We ran r²SCAN+rVV10 on the reaction [C4H9S]* + TiBr4 → Br* + [C4H9S]TiBr3 at a full inhibitor layer of butanethiol (bound by BuSH → C4H9S* + ½ H2; 5.7 per nm²), less one molecule per cell, on bare Ru(0001) surface (simulation cell cross-section 1.57 nm²) (remark: not checked against measurements; from a constrained structure, not a true saddle; the products lie above the transition state; the top may be a constrained point on the way into the layer) and found that its transition-state energy (relative to the separated reactants) is -0.32 eV.

When the reaction SiMe2(NMe2)2 → SiMe2(NMe2)* + NMe2* (SiMe2(NMe2)2 = bis(dimethylamino)dimethylsilane) on bare cubic TaN(100), distorted (simulation cell cross-section 1.54 nm²) is calculated with rev-vdW-DF2//r²SCAN+rVV10 (remark: not checked against measurements; a structure isn't fully relaxed; its electronic state is in doubt; the ideal slab's distortion is peculiar to this cell), the reaction energy (from the separated reactants to the adsorbed products) is -1.97 eV.

We ran transition-state theory on rev-vdW-DF2//r²SCAN+rVV10 on the reaction O-H* + AlMe2(OiPr) → O-AlMe2* + iPrOH (AlMe2(OiPr) = isopropoxodimethylaluminium) at a full inhibitor layer of bis(dimethylamino)dimethylsilane (bound by SiMe2(NMe2)2 + H* → SiC4H12N* + C2H7N; 2.1 per nm²) on amorphous SiO₂ surface with an OH density of 4.1 nm⁻² (1.45 nm² supercell, gas pressure 10 Pa) (remark: not checked against measurements; from a constrained structure, not a true saddle; one patch of a glass that a learned potential made; the slab has a lower form; the top may be a constrained point on the way into the layer; with estimated vibrations) and found that its log10 of the net rate per site in s⁻¹, ignoring competing reactions (350 °C) is 0.1.

We ran transition-state theory on rev-vdW-DF2//r²SCAN+rVV10 on the reaction Si(OH)(OtBu)3 → Si(OtBu)3* + OH* (Si(OH)(OtBu)3 = tris(tert-butoxy)(hydroxy)silane) on bare Cu(111) surface (1.48 nm² supercell, gas pressure 10 Pa) (remark: this method missed its lab check on sticking probabilities; the product can fall back, so it assumes a further step that takes 1 s; with estimated vibrations) and found that its log10 of the net rate per site in s⁻¹, ignoring competing reactions (150 °C) is -16.9, its log10 of the net rate per site in s⁻¹, ignoring competing reactions (250 °C) is -16.7, its log10 of the net rate per site in s⁻¹, ignoring competing reactions (350 °C) is -16.5 and its log10 of the net rate per site in s⁻¹, ignoring competing reactions (450 °C) is -16.4.